Simulation summary

Q: What does r2SCAN+D4 give for ordered Zn0.5Cd1.5InPN4 (space group P1) (remark: doubtful)?
A: The mean electronic relative permittivity is 5.865 and the long-wavelength refractive index (mean over directions) is 2.422.

Q: What does DFT (r2SCAN) give for FrLiHgTeSe (space group C2221) (remark: doubtful)?
A: The mean electronic relative permittivity is 6.230 and the long-wavelength refractive index (mean over directions) is 2.496.

Q: What does DFT-PBEsol give for ordered Hf0.75Ti0.25RhP (space group P-43m) (remark: doubtful)?
A: The mean electronic relative permittivity is 16.35 and the long-wavelength refractive index (mean over directions) is 4.044.

Task: estimate the AK13 result for CsAgO2 (space group C2/c).
Answer: mean electronic relative permittivity 3.520 and long-wavelength refractive index (mean over directions) 1.876

Task: estimate the DFT-PBEsol result for ScPOTeSe2 (space group P1) (remark: doubtful).
Answer: mean electronic relative permittivity 9.052 and long-wavelength refractive index (mean over directions) 3.009

Task: estimate the DFT (r2SCAN) result for Ag2GaBSSe3 (space group P1).
Answer: mean electronic relative permittivity 7.631 and long-wavelength refractive index (mean over directions) 2.763

Q: What does DFT-PBEsol give for In2HfBr2I4 (space group C2/m)?
A: The mean electronic relative permittivity is 6.228 and the long-wavelength refractive index (mean over directions) is 2.496.

Task: estimate the DFT-PBEsol result for BaPbNb2N2O4 (space group I4mm).
Answer: mean electronic relative permittivity 7.249 and long-wavelength refractive index (mean over directions) 2.692